[r2SCAN meta-GGA] Pt2CoSc8 in C2/m: EFG V_zz (Co) = -2.82 ×10²¹ V/m², η_Q(Co) = 0.09, magnitude of the Co quadrupole coupling constant = 28.6 MHz, highest NQR transition frequency for Co = 6.12 MHz